Within r²SCAN, LiO6Sc2Ta (P2_1/c, No. 14) is found to have a mean electron mass of 1.67 electron masses.

Within r²SCAN+rVV10, CdBi2PbO6 (R3) is found to have a mean electron mass of 3.25 electron masses.